First-principles data

compound	space group	system	theory	remark	result
beta-NaFeO2-type MgSiN2	-	-	r2SCAN	-	magnetic moment per atom 0.00 Bohr magnetons per atom
rubidium lutetium copper sulfide Rb2Lu4Cu4S9	C2/m, no. 12	(0 0 1) surface plane, alt. termination	r2SCAN	-	surface formation energy 0.52 J m⁻²
In2SbP	I-42d	(102) surface	r2SCAN+rVV10	-	surface formation energy 0.67 J m⁻²
SnAsSe	C2/m	-	r2SCAN+rVV10	-	bulk modulus B0 25 GPa
SiAsS	P-1, no. 2	-	HSE06	-	computed electronic band gap 2.02 eV
MgSrBaTeO6	P4/nmm, no. 129	-	r2SCAN	-	bulk modulus B0 130 GPa
barium tin oxide Ba4Sn3O10	Cmce, no. 64	-	an optimally tuned hybrid with spin-orbit coupling	-	computed electronic band gap 5.59 eV
CsBiO2	C2/c	-	r2SCAN	-	modulus of rigidity (G) 12 GPa; Young's modulus 31 GPa
Sc-Mn-Pt compound ScMnPt2	P4/mmm, no. 123	transition: Néel	r2SCAN linear response, Monte Carlo	-	linear-response Néel temperature TN 691 K
LiSi3P3	Pbam, no. 55	-	r2SCAN	-	bulk modulus B0 38 GPa
Zr-Ni-In compound Zr2Ni2In	P4/mbm, no. 127	-	r2SCAN	-	magnetic moment per atom 0.00 Bohr magnetons per atom
RbCr3S5	C2/m	(100) surface	r2SCAN	may be polar	surface formation energy 0.63 J m⁻²
strontium rhodium oxide Sr3Rh2O7	I4/mmm, no. 139	-	r2SCAN	-	modulus of rigidity (G) 69 GPa; Young's modulus 180 GPa
FeS2Cl5	P1, no. 1	-	r2SCAN	not an altermagnet	spin polarisation of the current along its most favourable direction 0.00 %; maximal altermagnetic spin-splitting energy 0.00 eV; mean altermagnetic band splitting 0.000 eV
Cu2NiO3	Pmmn	-	r2SCAN	-	modulus of rigidity (G) 60 GPa; Young's modulus 155 GPa
lanthanum gallium iodide La3GaI3	I4132, no. 214	-	r2SCAN+rVV10	-	ΔHf -1.35 eV per atom